Task: estimate the a mean-field microkinetic model on optB88-vdW//rev-vdW-DF2 (worse than guessing on published processes) result for thermal ALD of Rh on Rh(111) from Rh(acac)(CO)2, then N2H4 (doses: 10 Pa for 2 s then 100 Pa for 10 s, with 5 s purges, acac: acetylacetonate) (remark: this model missed its lab check; the model has no sink for the precursor's carbon, so any that stays limits growth; no growth of Rh, with solid C favoured; that may be false, as this functional puts deposition too far uphill; not yet steady).
Answer: net growth per cycle (GPC) of Rh at 100 °C 0.014 atoms/nm²